Calculated properties

HSE06 hybrid DFT gives calcite CaCO<sub>3</sub> in R-3c, no. 167 a calculated min. direct gap of 7.36 eV and a calculated density of 2.68 g/cm3. Experiment gives it a density of 2.7 g/cm³ (298 K). r²SCAN+U gives MnF<sub>3</sub> in C2/c, no. 15 a calculated min. direct gap of 0.65 eV. r²SCAN+rVV10 predicts that NaY<sub>2</sub>InSe<sub>4</sub> in P2/c, no. 13 has a calculated min. direct gap of 1.44 eV. r2SCAN meta-GGA gives Pb<sub>2</sub>Lu<sub>2</sub>O<sub>7</sub> in Fd-3m, no. 227 a calculated min. direct gap of 1.39 eV. HSE06 hybrid DFT gives CsSrBr3 in Cmcm a calculated min. direct gap of 5.77 eV. HSE06 hybrid DFT gives BeH<sub>2</sub> in P3<sub>2</sub>21, no. 154 a calculated min. direct gap of 7.54 eV and a calculated density of 0.80 g/cm3. Experiment gives BeH2 (amorphous) a density of 0.65 g/cm³ (298 K). HSE06 hybrid DFT gives NiMnF<sub>4</sub> in Cmmm, no. 65 a calculated min. direct gap of 4.50 eV and a calculated density of 4.29 g/cm3. HSE06 hybrid DFT predicts that Tl2SnSb2Te6 in P-3 has a calculated min. direct gap of 0.78 eV. r²SCAN+U gives Bi<sub>2</sub>CoHfO<sub>6</sub> in P2<sub>1</sub>/c, no. 14 a calculated min. direct gap of 3.03 eV. r²SCAN+rVV10 gives Ni<sub>5</sub>Zr<sub>3</sub>Te<sub>6</sub> in P1, no. 1 a calculated min. direct gap of 0.68 eV. HSE06 hybrid DFT gives monoclinic Na₂MnH₂O in Cc a calculated min. direct gap of 3.48 eV. HSEsol predicts that K<sub>2</sub>MgHgAs<sub>2</sub> in Ibam, no. 72 has a calculated min. direct gap of 0.90 eV, a calculated density of 4.74 g/cm3 and an energy above the convex hull of competing phases of 36 meV atom⁻¹.